Simulation summary

[DFT (r2SCAN)] ZnV2O6 in C2, +2.25% biaxial strain in the (001) plane (remark: doubtful: it includes the strain energy of another functional's geometry): energy relative to the unstrained cell = 4.357 meV/atom
[PBE+D3] Al2GaIn2Sb5 in R3m, no. 160, uniaxial [1-100] strain of +1%, laterally clamped: energy relative to the unstrained cell = 0.854 meV/atom, uniaxial stress, positive in tension = 0.828 GPa
[PET-MAD-S 1.6 (machine-learned potential)] orthorhombic perovskite calcium titanium oxide, uniaxially strained by -0.5% along [001]: energy relative to the unstrained cell = 0.194 meV/atom, uniaxial stress, positive in tension = -1.163 GPa
[CHGNet 0.3.0+D3(BJ) (machine-learned potential)] MoWS4, atomically thin sheet, biaxial strain ε∥ = -1.5%: energy relative to the unstrained cell = 5.724 meV/atom, mean in-plane stress, positive in tension = -2.274 N/m